First-principles data

- hexagonal TlSc4Se3 (space group No. 194): r2SCAN heat of formation -1.44 eV per atom
- Al3BC3 (space group P63/mmc): r²SCAN+rVV10 B_0 161 GPa [expt.: Al3BC3 (phase not stated): bulk modulus = 123 GPa (ceramic)]